AlCu2Mn Heusler alloy (space group Fm-3m) / optB86b-vdW / DOS near EF (about ±0.2 eV) 0.353 states/eV per atom / average Fermi velocity 7.169 10⁵ m/s / spin polarization around the Fermi energy -4.22 % / maximum local spin moment 3.288 μB; vs observed: ordered moment = 4 μB (Heusler, for Mn)
Ag4Al3 (space group R3), neutral Ag vacancy (site 2 of 2), 28-atom cell / rev-vdW-DF2 / DOS near EF (about ±0.4 eV) 0.311 states/eV per atom
VAu2AgSe4 (space group P-42m) / HSE06 (remark: doubtful: the cell and its end members may not have kept one structure) / enthalpy of mixing ΔH_mix from the P-43m end members Au3VSe4 and Ag3VSe4 -0.594 meV atom⁻¹
ScSr2SbO6, (010) thin film, about 11 Å thick, with Se for the outermost O / PBEsol / ⟨dNN⟩ 2.146 angstrom / thickness d from the bottommost to the topmost atom 12.43 angstrom / shortest interatomic distance between a substituted site and the remainder of the film 2.432 angstrom
cotunnite HfO2 (space group Pnma), Ti substituting for Hf, 1 in 16 / r²SCAN+D3(BJ)-ATM / substitution energy 2.0 eV
SnRbTe2S (space group P-1) / PBEsol / wavenumber of the lowest-lying optical phonon at the Brillouin zone centre (negative if imaginary) 29.27 cm^-1
Pd6Ge2Sb (space group P-62m), (10-10) surface, 6.2 Å film / r²SCAN / vacuum work function 4.5 eV
Al2HfSc4 (space group R-3m), (10-11) surface plane, 8.2 Å film / SOGGA / DOS near EF (about ±0.2 eV) 1.598 states/eV per atom
TiNb2C3 (space group C2/m), neutral titanium antisite on the niobium site (Ti_Nb) (site 2 of 3), 36-atom cell / r²SCAN / DOS near EF (about ±0.4 eV) 0.321 states/eV per atom
CdCuGd (space group P31m), zinc replacing copper (Zn_Cu) (6-fold site), 1 in 9 / r²SCAN (remark: doubtful) / net μ_spin per cell 69.83 μB
Ti2NbSn (space group P4/mmm), neutral Sn vacancy, 32-atom cell, from the pure elements / PET-OMAD-S (machine-learned potential) / defect formation enthalpy ΔHf 3.6 eV
AgAu4Ba2Si3 (space group P-4m2) / r²SCAN / length of lattice vector a 4.594 angstrom / c-axis length 10.41 angstrom
GaCuSi2O6 (space group R3) / r²SCAN / theoretical energy gap 0.7 eV
ScYSe2 (space group R3m), (11-20) surface plane, 5.7 Å film / r²SCAN+SOC / DOS near EF (about ±0.2 eV) 0.626 states/eV per atom
Ca2SrTe3 (space group P-3m1), phosphorus replacing tellurium (P_Te) (next to 6 Ca), 16.7% P / PBEsol+SOC (remark: doubtful: the moment doesn't fit the electron count, so bands are partly filled on this k-mesh) / net μ_spin per cell 0.870 μB / maximum local spin moment 0.255 μB / maximum absolute site-resolved orbital moment m_orb 0.004 μB
Rh5AgSe8 (space group I-4m2) / r²SCAN / DOS near EF (about ±0.4 eV) 0.520 states/eV per atom
ordered Sc3Hf0.5Ti1.5N4 (space group Cm) / MACE-MPA-0 (machine-learned potential) / transverse sound velocity vt of the polycrystalline aggregate 3.732 km s⁻¹ / Debye temperature from elastic wave velocities 538.4 K
Zn4Pt4La3 (space group C2/m), neutral interstitial lanthanum (La_i), 33-atom cell, from the pure elements / PET-MAD-S 1.6 (machine-learned potential) / defect formation enthalpy ΔHf 1.7 eV
Zn2Au3Ti (space group P4/mmm), (110) surface plane, 4.3 Å film / HSE06 / DOS near EF (about ±0.2 eV) 0.373 states/eV per atom / spin polarization around the Fermi energy 2.91 % / maximum local spin moment 1.289 μB
HfGeSe (space group P4/nmm), (100) surface plane, 3.7 Å film / r²SCAN / ⟨dNN⟩ 2.591 angstrom / slab thickness d between the centres of the outermost atoms 3.200 angstrom / shortest nearest-neighbor distance 2.486 angstrom
ordered Cs1.5Rb0.5KSb (space group P3m1), (11-20) surface plane, 6.1 Å film / r²SCAN / theoretical energy gap 0.3 eV
Ga3N2P (space group I-4m2), neutral Ga vacancy (next to 4 N), 30-atom cell / PBEsol / DOS near EF (about ±0.4 eV) 0.248 states/eV per atom
La2TiIr3Si4 (space group P-4m2), neutral Si vacancy (site 3 of 3), 30-atom cell, from the pure elements / rev-vdW-DF2 (remark: doubtful: it includes the strain energy of another functional's geometry) / defect formation enthalpy ΔHf 2.6 eV
TiNb2Si2 (space group P4/mbm) / r²SCAN / length of lattice vector a 6.667 angstrom / c-axis length 3.494 angstrom / density 6.199 g/cc / ⟨dNN⟩ 2.514 angstrom / shortest nearest-neighbor distance 2.398 angstrom
Pd2BaGe (space group P6_3/mmc), (11-20) surface plane, 4.4 Å film / BLYP (remark: doubtful: it includes the strain energy of another functional's geometry) / surface energy per unit area 0.4 J m-2
MnBaAs2O8 (space group C2/m), (110) surface plane, 8.9 Å film / PBEsol (remark: not the ground state) / net magnetic moment μ 0.2 μB per atom
Ni3Sn-type InNi3, silver replacing indium (Ag_In), 1 in 6 / vdW-DF-cx (remark: doubtful) / net μ_spin per cell 4.332 μB
Cu2SrSe2 (space group P-3m1) / HISS / theoretical energy gap 2.2 eV
ordered Li3AcAs0.5P1.5 (space group Cm) / HSE06 / density 4.779 g/cc / ⟨dNN⟩ 2.682 angstrom / length of lattice vector a 16.07 angstrom / unit-cell edge length b 4.329 angstrom / c-axis length 7.496 angstrom / β (conventional cell) 117.8 degrees
PtBiAs (space group P213) / PBEsol / real refractive index (193 nm) 1.291 / extinction coefficient κ (λ = 193 nm) 2.273
ordered CaGa2.5Al1.5 (space group P-4m2), neutral calcium vacancy defect (Vac_Ca), 30-atom cell, from the pure elements / PBEsol / defect formation enthalpy ΔHf 2.4 eV
ordered Ga1.5Al1.5NP2 (space group Pm), lead replacing gallium (Pb_Ga) (next to 3 N), 1 in 6 / HSE06 (remark: doubtful: it includes the strain energy of another functional's geometry) / substitution energy 2.3 eV